Relaxed structures from a DFT study of a free-standing 0.39 nm thick (0001) film of Al3Ir (P63/mmc); 3 atomic layers, both faces Al-terminated and cut 1.32 Å above the next Al/Ir layer

They can include metastable forms, forms that only their symmetry keeps from distorting, and reference structures, such as a clean host or a free molecule. Many lattices were held, and may come from another functional.

A film (3 Al and 1 Ir atoms), relaxed in PBEsol:
4
Lattice="4.2693 0 0 2.1347 3.6973 0 0 0 17.6" pbc="T T F"
Al 4.269 2.465 7.547
Al 0 0 8.8
Ir 2.135 1.232 8.8
Al 4.269 2.465 10.053

A film (3 Al and 1 Ir atoms, spin-polarized), relaxed in r2SCAN:
4
Lattice="4.2693 0 0 2.1347 3.6973 0 0 0 17.6" pbc="T T F"
Al 4.269 2.465 7.532
Al 0 0 8.8
Ir 2.135 1.232 8.8
Al 4.269 2.465 10.068
